Computed values

Ag2Ta2Se5 in P21/m, No. 11
functional: r²SCAN+rVV10
largest atomic moment: 0.39 μB
magnetisation: 0.00 T
lead of parallel spins over the best other order: -32 meV per magnetic atom

CrSeI in I41md, No. 109
functional: r²SCAN+rVV10
largest atomic moment: 2.98 μB
magnetisation: 0.45 T
lead of parallel spins over the best other order: 22 meV per magnetic atom

LaVMn2 in P4/nmm, No. 129
functional: DFT-r2SCAN
largest atomic moment: 3.95 μB
magnetisation: 0.00 T
size of the spin polarisation at Fermi level: 0.00 %

YVCo3 in R-3m
functional: DFT-r2SCAN
remark: the magnetic order is undecided
largest atomic moment: 1.86 μB
magnetisation: 0.33 T
size of the spin polarisation at Fermi level: 23 %
lead of parallel spins over the best other order: -5 meV per magnetic atom

TiTcO4 in Pnc2, No. 30
functional: DFT-r2SCAN
largest atomic moment: 1.61 μB
magnetisation: 0.00 T
lead of parallel spins over the best other order: -70 meV per magnetic atom

TaFe2 in P63/mmc, No. 194
functional: DFT-PBEsol
remark: the magnetic order is undecided
largest atomic moment: 0.82 μB
magnetisation: 0.13 T
size of the spin polarisation at Fermi level: 3 %

NiVF4 in P-421m, No. 113
functional: r²SCAN+U
largest atomic moment: 2.26 μB
magnetisation: 0.00 T
lead of parallel spins over the best other order: -21 meV per magnetic atom

Fe2ZrO4 in I-4
functional: DFT-r2SCAN
largest atomic moment: 3.32 μB
magnetisation: 0.00 T
lead of parallel spins over the best other order: -30 meV per magnetic atom

CoNiPd2 in P4/mmm, No. 123
functional: DFT-r2SCAN
largest atomic moment: 2.18 μB
magnetisation: 0.80 T
size of the spin polarisation at Fermi level: 79 %
lead of parallel spins over the best other order: 37 meV per magnetic atom

Co4Ga in R-3m
functional: DFT-r2SCAN
largest atomic moment: 2.00 μB
magnetisation: 1.45 T
size of the spin polarisation at Fermi level: 58 %
lead of parallel spins over the best other order: 97 meV per magnetic atom

Ti3Fe2N2 in I4/mmm, No. 139
functional: DFT-r2SCAN
largest atomic moment: 1.63 μB
magnetisation: 0.00 T
size of the spin polarisation at Fermi level: 0.00 %

BaYNiO4 in C2/m
functional: DFT-HSE06
remark: the magnetic order is undecided
largest atomic moment: 1.58 μB
magnetisation: 0.00 T
lead of parallel spins over the best other order: -1 meV per magnetic atom